Q: What does r²SCAN give for Pd/Si-terminated Fe2P-type Pd2Si(0001) under a thin melt-quenched SiO2 layer (layer of 39 atoms per nm², mean of 2 samples, cut with its top layer 1.75 Å above the next (Pd/Si) layer, termination variant 1, 145 Å² surface cell) (remark: a learned potential made the layer)?
A: The average Pd–O bond length between deposited atoms and the substrate is 2.37 Å, the average Pd–Si bond length between deposited atoms and the substrate is 2.47 Å and the average Si–O bond length between deposited atoms and the substrate is 1.69 Å.